Calculated properties

Task: estimate the TASK result for a (010) film of CaInBr3 (about 14 Å thick).
Answer: ionization energy 6.0 eV

Q: What does DFT-r2SCAN give for hexagonal CaMg14Hf in #187?
A: The lattice parameter a is 6.496 angstrom and the c is 10.28 angstrom.

Task: estimate the r2SCAN+rVV10 result for a two-dimensional crystal of monoclinic Hf2ZrSe6 in #12 (1 layer).
Answer: ionization energy 5.9 eV

Q: What does r2SCAN+D4 give for a neutral gold self-interstitial in triclinic RbAuS2O8 in #2 (36-atom cell)?
A: The cell spin magnetic moment is 1 μ_B and the max. atomic spin moment ms is 0.506 μ_B.

Q: What does DFT-HSE06 give for a neutral vacancy on the nitrogen sublattice (site 5 of 6) in monoclinic HfTa3N6 in #11 (40-atom cell)?
A: The electronic DOS in a window of about ±0.4 eV centered on the Fermi energy is 0.153 states/eV per atom.

Task: estimate the DFT-r2SCAN result for rhombohedral Co3Ag3Cu in #160.
Answer: electronic DOS in a window of about ±0.4 eV centered on the Fermi energy 0.582 states/eV per atom, spin polarization around the Fermi energy -56.34 % and max. atomic spin moment ms 2.013 μ_B

Q: What does OFR2 give for the (110) surface of GaAlNP in Pmc21 (15.2 Å film)?
A: The ionization energy is 5.1 eV.

Q: What does DFT-HSE06 give for nitrogen-site phosphorus (next to 3 Al and 3 In) in rhombohedral Sc2InAlN4 in #160 (1 in 16)?
A: The theoretical largest gap near EF is 1.653 eV and the theoretical electronic gap between occupied and empty levels is 1.653 eV.